Computed values

Within DD-PBE0, an interstitial N2 molecule in amorphous In-Ga oxide (In:Ga = 2:1) (remark: a learned potential made the glass; not checked against measurements; a lower hop is often missed; one hop doesn't show how mobile it is) is found to have a spread (1σ) over sites adjacent to voids in the lowest barrier for an elementary N₂ diffusion step at charge 0 of 0.63 eV.
The reaction AsH2* + H* → AsH* + H2(g) (elimination from an adsorbed fragment; the group's H leaves with the other site's H) at two bonded surface atoms (Ga-AsH2 and Sb-H) on otherwise adsorbate-free GaSb(110) surface (1.58 nm² simulation cell) was studied in rev-vdW-DF2//r2SCAN+rVV10 (remark: not checked against measurements; the path's product lies well above the lowest), where its reaction energy including product desorption equals 0.22 eV, its reaction energy with products still adsorbed equals 0.18 eV and its ΔE_des of the gaseous product equals 0.04 eV.
molecular O₂ trapped interstitially in an amorphous In/Ga/Zn oxide, In:Ga:Zn = 2:1:1 (charge -2, as a peroxide ion, with O bonded to Zn at 2.07 Å, In at 2.27 Å, and O bonded to Ga at 1.99 Å, In at 2.25 Å) was studied in DFT-r2SCAN (remark: a learned potential made the glass), where its bond length d(O-O) equals 1.487 Å, its highest harmonic vibrational frequency of the defect atoms (host fixed) equals 864 cm^-1 and its average net Bader charge on that O equals -0.71 e.
Within DFT-HSE06, a defect pair of scandium on the hafnium site and silicon on the hafnium site in polar orthorhombic hafnium oxide in No. 29 (charge -2, spin 1/2, about C1 symmetry, nucleus: O with 3 Hf at 2.07 to 2.18 Å, 2.58 Å from the atom with the most spin) (remark: the electron may be partly the host's own) is found to have an integrated p spin density inside the atomic PAW sphere of 0.014 electrons.
Within LAK on r2SCAN geometries, an In atom (with a share of the trapped electrons; neighbours O at 2.08, 2.09, 2.14 and 2.14 Å; H at 1.98 Å; nearest metal Zn at 3.11 Å; 1.98 Å from the defect) at an O vacancy with one H 3.3 Å away (charge -1; as H on metal; the missing O was bonded to 3 In and 1 Zn; the metals nearest to the vacant site are In at 1.7 Å, In at 2.1 Å, In at 2.5 Å, In at 2.7 Å and Zn at 3.7 Å) in amorphous mixed oxide of indium, gallium and zinc in the atomic proportions 3:1:2 (remark: such values missed their lab check, which had only other elements; a learned potential made the glass; it may ionize in a larger cell; metals trap two of the electrons, and in HSE06 such forms are almost never as stable as charge +1) is found to have a ¹¹⁵In quadrupolar coupling constant C_Q of -134 MHz and a quadrupolar asymmetry parameter ηQ of 0.51.
Within DFT-r2SCAN, Ge on Ga's site next to interstitial F in wurtzite GaN in P63mc (charge 0, Cs symmetry, local vibrational mode: the 4th highest of 8 found about its light atoms, mostly of atoms other than the defect's F, in a phonon gap) (remark: further local modes may be missing) is found to have a fractional contribution to the mode's kinetic energy from the larger contributor of 2 nitrogen atoms 2.39 Å from the defect's fluorine of 0.32, a mode kinetic energy fraction on N at 2.39 Å from the defect F atom (lower value of 2 such neighbors) of 0.29, a kinetic energy fraction of the mode localized on a Ge neighbor at 1.95 Å from the defect F of 0.05, a fraction of the mode's kinetic energy on one N atom 2.30 Å from the defect F atom of 0.04, a KE(defect F)/KE(mode) of 0.03 and a fraction of the mode's kinetic energy on one N atom 2.31 Å from the defect F atom of 0.03.
A defect pair of silicon on the gallium site and a gallium vacancy defect in gallium phosphide (charge +1, spin 3/2, about Cs symmetry, nucleus: P with 4 Ga at 2.36 to 2.37 Å, 6.7 Å from the atom with the most spin, mean of 2 alike) was studied in PBEsol on HSE06 geometries (remark: the ground state is unsure; not a gapped ground state in this method), where its local spin population from Voronoi analysis equals 0.046 electrons.
The etch step (*C)SiH3 + *Si-H → *C-*Si + SiH4(g), where the two that stay were already bonded before the step (SiH4 leaving, with a neighbour's H; once the site has reacted with 2 H2) on H-terminated 4H-SiC(0001) (one H per surface Si atom) (lateral cell size: 0.98 nm²) was studied in HSE06-D3(BJ)//r2SCAN+rVV10 (remark: r2SCAN+rVV10 missed its lab check on barriers; on the hexagonally stacked one of this polytype's two terraces), where its activation energy equals 1.30 eV and its effective barrier (largest energy rise from an earlier to a later state along the pathway, including desorption) equals 1.45 eV.
Within RPBE//r2SCAN+rVV10, the reaction Ga* + F* + iPrOH(g) → Ga(OiPr)* + HF(g) at a top Ga atom (originally bonded to 5 F) on fivefold site on the (011̄2) surface of GaF₃ (in-plane supercell area: 2.01 nm2) (remark: not checked against measurements) is found to have an energy of reaction for ligand uptake of 0.47 eV.
Within a mean-field microkinetic model on r2SCAN+rVV10//rev-vdW-DF2 (worse than guessing on published processes), thermal ALD of CuAl on Al/Cu-terminated η2-CuAl(001) (axes b < c < a) from Cu(dmap)2, then AlH3(N(CH3)3) (doses: 10 Pa for 2 s then 100 Pa for 10 s, with 5 s purges, dmap: 1-dimethylamino-2-propoxide) (remark: this model missed its lab check; growth from the precursor alone may be false; the precursor already loosens a ligand as it lands; the model has no sink for the precursor's carbon, so any that stays limits growth; saturation is unsure, as dense layers rebuild the surface; unlimited, CVD-like growth from an endless supply of gas, off the film's composition, with solid C favoured; the amount may depend on the film's assumed reach; the co-reactant alone keeps depositing its own metal) is found to have a net Al GPC at 400 °C of 3.2e+06 atoms/nm² and a net Cu GPC at 400 °C of 750 atoms/nm².
Within LDA on r2SCAN+rVV10 geometries, a ferroelectric Pca2_1 HfO₂(001) film sandwiched between Mo(110) electrodes under short-circuit conditions (8 cation planes thick, bcc Mo strained to fit the film, abrupt single-domain model, polarization counted from cubic fluorite, with 1/2 O added for each outermost cation at its top interface, polarized toward the top interface) (remark: not checked against measurements) is found to have a top-contact Schottky barrier for electrons minus that of the stoichiometric contact of -0.64 eV.
An O atom (bonded to C and Ti, and to Al of the surface; one of 3 alike) of intact adsorbed Ti(OMe)4 on clean (0001)-oriented α-Al₂O₃ surface (at a coverage of 0.73/nm²) was studied in PBEsol ΔSCF on r2SCAN+rVV10 geometries (remark: not checked against measurements), where its core-level O 1s binding-energy shift (relative to O bonded to C and Ti in gaseous Ti(OMe)4) equals 0.58 eV.
the gas-phase protolysis InCl3 + PH3 → In(PH2)Cl2 + HCl was studied in CCSD(T)//ωB97X-D3(BJ) (remark: the same calculation in ωB97M-V missed its lab check on activation energies; its basis overbinds saddles with such heavy atoms, so the barrier is probably too low), where its 298 K activation enthalpy for the singlet channel measured from the separated-reactant asymptote equals 57.3 kJ/mol.
A defect pair of calcium on the aluminum site and sulfur on the nitrogen site in aluminum nitride (charge +1, spin 1/2, about Cs symmetry, nucleus: N with 4 Al at 1.86 to 1.91 Å, 2.78 Å from the atom with the most spin, mean of 2 alike) was studied in PBEsol on HSE06 geometries, where its ¹⁴N Fermi contact hyperfine constant equals 2.22 MHz, its axial part b of the ¹⁴N hyperfine interaction (A∥ = a_iso + 2b) equals 3.65 MHz, its quadrupolar coupling constant CQ for nitrogen-14 equals 0.06 MHz and its local spin population from Voronoi analysis equals 0.068 electrons.
Within optB86b-vdW, AbA/BcB/AbA/CaC/AbA-stacked 5-layer WSe₂ (stacking sequence read from the bottom up, capital letters denote anions) (remark: not checked against measurements; sensitive to the choice of valence shells) is found to have an interlayer binding energy per unit area per interface of 24.83 meV/Å^2.
An O atom (bonded to 2 In and 2 Ga; 3.02 Å from the defect) at an O vacancy (charge 0; the missing O was bonded to 2 Ga and 1 Zn; nearest metals Ga at 1.5 Å, Ga at 1.5 Å, Zn at 2.0 Å, Ga at 2.9 Å and Zn at 3.5 Å) in amorphous mixed oxide of indium, gallium and zinc in the atomic proportions 1:3:2 was studied in HSE06 on r2SCAN geometries (remark: such values missed their lab check; a learned potential made the glass), where its nuclear quadrupole coupling constant C_Q of ¹⁷O equals -3.81 MHz.
Within DD-RSH-CAM, calcium on the arsenic site in monoclinic arsenic triselenide in No. 12 (4i Wyckoff site, 6 Se neighbours, mean distance 2.68 Å) (remark: a further charge may be stable; this method missed its lab check) is found to have a q_max (stable charge states) of 0.00 e and a lowest stable charge state of -1 e.
Within HSE06-D3(BJ)//r2SCAN+rVV10 with a ωB97M-V cluster correction, the etch step (*C)3CH + CH3(g) → (*C)3C• + CH4(g) (CH3• taking H) on H-terminated diamond(111) with a single H on every uppermost C atom (lateral cell size: 0.88 nm²) (remark: not checked against measurements) is found to have an energy of adsorption before reaction (negative = favourable) of -0.11 eV, an energy of the separated products relative to the separated reactants of -0.23 eV, an energy change on forming the adsorbed products from the separated reactants of -0.37 eV and an E_des of the gaseous product of 0.14 eV.
A gain peak (mostly the Si-H stretch of SiH bonded to two Ge and Si) in the infrared difference spectrum (after less before, reacting groups only, field normal to the surface, 20 cm-1 line width) of the step SiH3CH3(g) → SiH2CH3* + H* (at the two atoms of one dimer (bare Si and bare Si)) on 2×1 reconstruction of clean Si₀.₂₅Ge₀.₇₅(001) (slab model with a cell area of 2.5 nm²) was studied in r2SCAN+rVV10 (remark: not checked against measurements; the product may have lower forms), where its IR intensity increase ΔI per cell, as one line of the same peak height equals 13 km/mol.
Within LDA on r2SCAN+rVV10 geometries, a free-standing (001) film of 8 cation layers cut from polar orthorhombic (Pca21) Hf0.5Zr0.5O2 (polar axis c, Hf and Zr in alternate planes, bare, faces named by its polarization as cut) (remark: not checked against measurements; the film left that phase as it relaxed, and what it became depends on the search) is found to have a surface excess energy per unit area relative to the parent crystal, averaged over both sides of 1.721 J/m², a ΔE_tot w.r.t. the bulk P21/c phase of 398.9 meV per cation and a ΔE_vac (P+ surface minus P− surface) of 0.00 eV.
Within r2SCAN+rVV10, polar orthorhombic (Pca21) Hf0.5Zr0.5O2 with La on 6.25% of the cation sites and Ta on 6.25% of the cation sites ((001) film at -2% biaxial strain, one quasi-random Hf14Zr14La2Ta2O64 cell, uniform polarization reversal with the polar and spacer layers swapping roles) is found to have a saddle-point volume per cation site of 33.20 Å^3 and a calculated energy band gap (at the transition state) of 4.25 eV.
ligand dissociation (Al(N(CH₃)₂)3Cl* → Al(N(CH₃)₂)2Cl* + N(CH₃)₂*) on the Al/Ru termination of RuAl(110) was studied in harmonic transition-state theory on optB88-vdW//rev-vdW-DF2 (remark: the same calculation in rev-vdW-DF2 missed its lab check on barriers), where its base-10 logarithm of the forward reaction rate constant in s⁻¹ at 200 °C equals 8.1, its base-10 logarithm of the forward reaction rate constant in s⁻¹ at 300 °C equals 8.8, its base-10 logarithm of the forward reaction rate constant in s⁻¹ at 400 °C equals 9.4 and its base-10 logarithm of the per-site reverse rate constant in s⁻¹ at 300 °C and unit coverages equals 4.5.
Within LAK on r2SCAN geometries, an O atom (bonded to 1 In and 3 Zn; 2.94 Å from the defect) at an O vacancy holding one H (charge +1; as H on metal; the missing O was bonded to 3 In; nearest metals In at 1.9 Å, In at 2.3 Å, In at 2.6 Å, Zn at 3.3 Å and Zn at 3.3 Å) in amorphous In-Zn oxide (In:Zn = 1:1) (remark: such values missed their lab check; a learned potential made the glass; includes a lasting rearrangement of the glass) is found to have a nuclear quadrupole coupling constant C_Q of ¹⁷O of 1.89 MHz.
Within ωB97X-D3(BJ), SiH₂INH₂ + NH₃ → SiH₂(NH₂)₂ + HI (gas-phase protonolysis) is found to have a ΔrS(298 K, 1 bar) of -4.2 J/(mol K) and a ΣZPE(products) − ΣZPE(reactants) of -10.3 kJ/mol.